DFT results

We ran r²SCAN on r²SCAN+rVV10 geometries on reacted HNO3 (split into NO2 (on Cu) and OH (on Cu)) on adsorbate-free Cu (111) facet (surface coverage 1.14 nm⁻²) (remark: other products may be lower) and found that its work function with the adsorbate is 4.94 eV.

When intact adsorbed tBuNH2 on adsorbate-free Ir (111) facet (surface coverage 0.98 nm⁻²) is calculated with r²SCAN on r²SCAN+rVV10 geometries, the work function with the adsorbate is 4.12 eV.

We ran r²SCAN on r²SCAN+rVV10 geometries on reacted HCl (split into Cl (with no bond to the surface) and H (on N)) on TiN(111) with NH adsorbed at 100% of the lattice positions that the next N atoms would occupy (surface coverage 1.08 nm⁻²) (remark: an idealized termination; other products may be lower) and found that its work function with the adsorbate is 4.61 eV.